Within DFT-r2SCAN, the (0 1 0) face of monocalcium aluminate (CaAl2O4) in P21/m is found to have a VBM depth below vacuum of 5.61 eV.
Within DFT-r2SCAN, the (111) surface of Ca16CuSi7O32 in P1 is found to have a surface formation energy of 0.95 J/m^2.
Within DFT-HSE06, AgZnGaTe3 in C2221 is found to have an atomic volume of 30.2 A^3/atom.
Within derived from HSE06, and from the study of doping limits (r²SCAN, against HSE06's band edges), Y2O2(O2) in C2/m is found to have a Fermi energy range ΔEF between the two doping limits of 2.63 eV.